| compound | space group | case | theory | D(E) averaged from about 0.2 eV below to about 0.2 eV above EF [states/eV per atom] | maximum local spin moment [Bohr magnetons] | energy relative to the unstrained structure [meV per atom] | tension-positive uniaxial stress [GPa] |
|---|---|---|---|---|---|---|---|
| FePdPt2 | P4/mmm | +0.75% uniaxial strain along [110] | HSE06 | 0.415 | 3.836 | 0.728 | 1.922 |